DFT results

Sc2S3 (R-3), compare: structure / LDA against the same structure relaxed again / relative energy ΔE_LDA with respect to the trial's reported lower-energy structure 32 meV per atom
LiLuO2 (I41/amd), compare: structure / LDA against the same structure / relative energy ΔE_LDA with respect to the trial's reported lower-energy structure 7 meV per atom
CO2 (I-42d), compare: structure / LDA against the same structure relaxed again / relative energy ΔE_LDA with respect to the trial's reported lower-energy structure 166 meV per atom
CsCl-type BaSe, compare: structure / LDA against the same structure relaxed again / relative energy ΔE_LDA with respect to the trial's reported lower-energy structure 128 meV per atom